Computed values

bare W(110), full inhibitor layer of 1,3-diisopropylimidazol-2-ylidene (bound by IiPr → C9H15N2* + ½ H2), 1.48 nm² cell, 1.3 molecules per nm² | r²SCAN+rVV10 | mean length of the N-W bonds to the surface 2.13 Å | mean length of the C-W bonds to the surface 2.37 Å | mean Bader charge of a molecule's largest adsorbed fragment -1.79 e | change in the cell's dipole moment from the uninhibited surface (positive if its positive end points outward) 1.62 e Å